{"formula": "(100) Pd₃Mo surface", "sg": "I4/mmm, tetragonal", "case": "7.7 Å film", "xc": "GGA-PBEsol", "electronic DOS in a window of about ±0.2 eV centered on the Fermi energy [states/eV per atom]": 1.032}
{"formula": "Al₂LaGe₂", "case": "slab model of the (112̄0) surface, about 8 Å thick, with Mg for the outermost La", "xc": "GGA-PBEsol", "electronic DOS in a window of about ±0.2 eV centered on the Fermi energy [states/eV per atom]": 0.489}
{"formula": "(110) Bi₂In₃Sr₂ surface", "sg": "C2/m, monoclinic", "case": "4.7 Å film", "xc": "N12", "remark": "doubtful", "electronic DOS in a window of about ±0.2 eV centered on the Fermi energy [states/eV per atom]": 0.443}
{"formula": "Al₂CuCoRu₂", "sg": "P4/mmm, tetragonal", "xc": "GGA-PBEsol", "electronic DOS in a window of about ±0.2 eV centered on the Fermi energy [states/eV per atom]": 1.075, "shear modulus (VRH average) [GPa]": 104.1, "Young's modulus (Voigt–Reuss–Hill average) [GPa]": 269.3, "c11 [GPa]": 292.9, "c12 [GPa]": 171.8, "c13 [GPa]": 181.1}
{"formula": "Nb2Rh", "sg": "I4/mcm", "case": "(100) surface, 9.3 Å film", "xc": "r²SCAN+SOC", "electronic DOS in a window of about ±0.2 eV centered on the Fermi energy [states/eV per atom]": 1.089}
{"formula": "PtCa₂P", "case": "slab model of the (010) surface, about 9 Å thick (on the ordered crystal's own axes)", "xc": "GGA-PBEsol", "electronic DOS in a window of about ±0.2 eV centered on the Fermi energy [states/eV per atom]": 0.535}
{"formula": "(101̄1) Ga₃Ba surface", "sg": "P6₃/mmc, hexagonal", "case": "14.5 Å film", "xc": "HSE", "electronic DOS in a window of about ±0.2 eV centered on the Fermi energy [states/eV per atom]": 0.487}
{"formula": "Sc6FeZn5", "sg": "Immm", "case": "(001) surface, 20.6 Å film", "xc": "HSE", "electronic DOS in a window of about ±0.2 eV centered on the Fermi energy [states/eV per atom]": 0.501}